Simulation summary

* 4H-SiC, beryllium–scandium complex (Be_Si–Sc_Si): HSE06 (remark: Be_Si–Sc_Si(+1) can rearrange into a lower defect; Be_Si–Sc_Si can rearrange into a lower defect) total magnetisation (charge state +1) 0 μ_B
* Bi₂(SeO₃)₃ [P2₁/c], oxygen-site chlorine, site multiplicity 4, Wyckoff letter e, coordinates 0.06 0.05 0.43: r²SCAN with HSE06 band edges ε(+/0) − Ev 2.53 eV, Ec − ε(+/0) 2.25 eV, ε(0/−) − Ev 2.93 eV, Ec − ε(0/−) 1.85 eV
* rock-salt CaSe, hydrogen in an interstitial position: r²SCAN+rVV10 with HSE06 band edges zero-phonon line (ZPL) for electron capture at q = 0 1.56 eV, lattice reorganization energy λ (e⁻ capture, initial q = 0) 0.78 eV, average phonon energy ⟨ħω⟩ for electron trapping at a defect of charge 0 23 meV, lower bound on the HR factor for electron capture at charge 0 33.5, classical ΔEb for nonradiative electron capture at charge 0 0.20 eV, PL peak position for radiative electron capture by the 0 charge state 0.78 eV
* AgC₂N₃ (101̄0) surface [P3₁21], outermost layer N, subsurface C, half a layer of C₂N₂, N, Ag and N: r²SCAN+rVV10 calculated energy gap at the surface 3.14 eV
* barium zirconium phosphide (BaZrP) [P4/nmm]: r²SCAN+rVV10 dNN(Zr–P) 2.72 Å, dNN(Ba–P) 3.34 Å
* barium titanium antimonide (Ba₄TiSb₄) [P4₂/nmc], titanium-site aluminum, in the growth regime where the defect forms most readily: r²SCAN+rVV10 with HSE06 band edges (remark: further charges may be stable) E_f(q = 0, EF = E_VBM) 0.46 eV, E_f(q = -1, EF = E_VBM) 0.59 eV
* Mg₂Ge₃O₈ [C2/m], oxygen-site nitrogen, 4i position, fractional coordinates 0.1, 0, 0.37: r²SCAN with HSE06 band edges (remark: further charges may be stable) 300 K emission peak width (FWHM) for capture of a CBM electron by the 0 charge state 0.74 eV
* fluorite-type CaF₂, Sbᵢ migration, q=-1: r2SCAN (remark: The lowest form's or the saddle's largest moves, in the smaller cell and then in HSE06, add up to over 0.8 Å, so HSE06's value is less sure) energy barrier for three-dimensional migration 0.36 eV
* SI₂O₆ [C2/c], oxygen-site nitrogen, Wyckoff position 8f (0.22, 0.49, 0.14): r²SCAN+rVV10 with HSE06 band edges zero-phonon line (ZPL) for electron capture at q = 0 1.68 eV, lattice reorganization energy λ (e⁻ capture, initial q = 0) 1.02 eV, average phonon energy ⟨ħω⟩ for electron trapping at a defect of charge 0 43 meV, lower bound on the HR factor for electron capture at charge 0 23.9, classical ΔEb for nonradiative electron capture at charge 0 0.11 eV, PL peak position for radiative electron capture by the 0 charge state 0.66 eV
* europium rhodium silicide (EuRhSi₃) [I4mm], (0 0 1)-oriented surface, outermost layer Rh, subsurface 2 Si and, on the other side, outermost layer Eu, subsurface Si: r2SCAN mean surface excess energy per unit area 1.49 J/m^2, mean direction-averaged surface stress (tensile positive) 1.3 N/m
* ferroelectric LiTaO₃, lithium-site molybdenum, in the growth regime where the defect forms most readily: r²SCAN with HSE06 band edges (remark: further charges may be stable) E_f(q = -1, EF = E_VBM) 6.79 eV
* diamond-cubic Ge, nitrogen–vacancy pair (N_Ge–V_Ge): HSE06 total magnetisation (charge state 0) 1 μ_B, total magnetisation (charge state -2) 1 μ_B, total magnetisation (charge state -3) 0 μ_B
* cubic In₂O₃, silicon–tin complex (Si_In–Sn_In): HSE06 pairing energy (energy released on pairing) for Fermi level at the host's own trapped hole's level -0.26 eV, pairing energy (energy released on pairing) for Fermi level in the middle of the gap -0.26 eV, pairing energy (energy released on pairing) for Fermi level at the conduction band minimum -0.26 eV, pairing energy (energy released on pairing) for neutral defects -0.26 eV
* calcium titanium nitride (CaTiN₂) [Pmmn], neutral nitrogen monovacancy, N-rich growth, Wyckoff site 2b at x = 0.25, y = 0.75, z = 0.52: r2SCAN formation energy without structural relaxation 3.34 eV
* Sr3Nb4O12 [Im-3], (110) surface, ending in 2 O over O: r2SCAN work function 4.0 eV
* ZnTiF6 [R-3], Li on Zn's site: r²SCAN with HSE06 band edges (remark: further charges may be stable) ε(0/−) − Ev 1.77 eV, Ec − ε(0/−) 4.77 eV
* ZnAlPS (112̄0) surface [R3m], outermost layer ZnAlPS, subsurface ZnAlPS, from the bulk band edges: r2SCAN E_vac − E_CBM 3.5 eV
* YPS₄ [I4₁/acd], yttrium monovacancy, Wyck. 8a, frac. coords. 0 0.25 0.38: r²SCAN with HSE06 band edges (remark: further charges may be stable) zero-phonon line (ZPL) for electron capture at q = -2 1.66 eV, lattice reorganization energy λ (e⁻ capture, initial q = -2) 0.44 eV, average phonon energy ⟨ħω⟩ for electron trapping at a defect of charge -2 38 meV, lower bound on the HR factor for electron capture at charge -2 11.6, classical ΔEb for nonradiative electron capture at charge -2 0.84 eV, PL peak position for radiative electron capture by the -2 charge state 1.22 eV
* Sr₁₁In₇ intermetallic [Fm3̄m], dilute-limit Al incorporation: r2SCAN (remark: it replaces In) solution energy referenced to the solute chemical potential at saturation 0.03 eV, volume change -7.9 Å³ per solute atom
* yttrium iron germanide (YFe₄Ge₂) [P4₂/mnm], neutral iron monovacancy, Fe-rich limit: r2SCAN formation energy without structural relaxation 1.47 eV, net moment change -2.1 μ_B
* Mo₀.₄₇₆Nb₁.₅₂₄C [P3̄1m], random solid solution: r2SCAN enthalpy of mixing -26.3 meV atom⁻¹, regular solution parameter Ω -0.218 eV per shared site, density 8.11 g/cm^3, departure of the cell volume from Vegard's law (positive if larger) -0.3 %
* ordered Ca₃As₁.₅P₀.₅ (0 0 1) surface [P2₁/c], outermost layer half a layer of Ca₂As₂, subsurface 2 Ca, AsP, 2 Ca and Ca₂As₂: r²SCAN+rVV10 energy of occupied surface states above the valence band maximum 0.32 eV, bulk CBM minus lowest unoccupied surface-state energy 0.39 eV, isotropic part of the surface stress tensor (positive for tension) -0.4 N/m
* YPS (1 0 0) surface [Pnma], outermost layer P, subsurface YS, from the bulk band edges: HSE06 E_vac − E_CBM 3.8 eV
* beta-Si3N4 [P63/m], Al on Si's site next to Hf on Si's site: PBE0 (remark: some electrons of Al_Si–Hf_Si(-3) may be the host's own; some electrons of Hf_Si(-2) may be the host's own) pairing energy (energy released on pairing) for Al_Si⁻ + Hf_Si²⁻ -> (Al_Si–Hf_Si)³⁻ -0.83 eV
* Ba₃Rh(CN)₃ (0001) surface [P6₃/m], outermost layer Ba3Rh(CN)3, subsurface Ba3Rh(CN)3: r2SCAN E_surf 0.6 J/m^2
* zinc beryllium oxide (Zn₂BeO₃) [Imm2], zinc-site lithium, in the growth regime where the defect forms most readily: r²SCAN with HSE06 band edges (remark: further charges may be stable) formation energy for EF in the middle of the band gap 0.23 eV
* C₆H₈CdI₂N₄ (0 0 1) surface [C2/c], outermost layer H, subsurface CH, from the bulk band edges: r²SCAN+rVV10 E_vac − E_CBM 1.4 eV
* Ruddlesden-Popper K₃Cu₂F₇ (0 0 1) surface, outermost layer F, subsurface K: r2SCAN work function 3.4 eV
* strontium zinc arsenide (SrZn₂As₂) [P3̄m1], hydrogen in an interstitial position: DD-RSH-CAM ε(+/−) − Ev 0.56 eV, Ec − ε(+/−) 0.76 eV
* 8H-ZnS [P63mc], neutral Zn vacancy, site 2b at 1/3 2/3 0.75, Zn-rich: r2SCAN E_form 4.7 eV
* ordered Hf₀.₅Zr₀.₅O₂ [Cmmm], zirconium-site lanthanum: r²SCAN with HSE06 band edges (remark: further charges may be stable) ε(0/−) − Ev 0.60 eV, Ec − ε(0/−) 4.70 eV
* vanadium selenide (VSe₅) [Cmcm], (0 1 0)-oriented surface, outermost layer 2 Se, subsurface Se: r²SCAN+rVV10 magnetic moment within the atomic spheres of the uppermost V atoms 1.23 μ_B